Simulation summary

amorphous InGaZnO4 of low density (5.24 g/cm³), Ga atom (bonded to 4 O; 3.20 Å from the defect) at interstitial H (charge -1; as a hydroxyl; nearest metals Ga at 2.6 Å, In at 2.7 Å, In at 2.7 Å, In at 2.9 Å and Zn at 3.0 Å) by HSE06 on r2SCAN geometries (remark: such values missed their lab check; a learned potential made the glass; metals trap two of the electrons, and in HSE06 such forms are almost never as stable as charge +1; includes a lasting rearrangement of the glass) → C_Q (e²qQ/h) of ⁷¹Ga -15.1 MHz